Formula & System & Method & Remark & Result \\
\hline
gaseous Hf(NHtBu)(OMe)3 & name: (tert-butylamido)trimethoxohafnium & B2GP-PLYP-D3(BJ)//ωB97X-D3(BJ) & not checked against measurements; the ion is at best metastable & adiabatic electron affinity (AEA) -0.64 eV; vertical photodetachment energy of the anion 0.31 eV \\
gaseous MnH2 & name: manganese dihydride & r²SCAN-D4//ωB97X-D3(BJ) & - & adiabatic electron affinity (AEA) 0.52 eV \\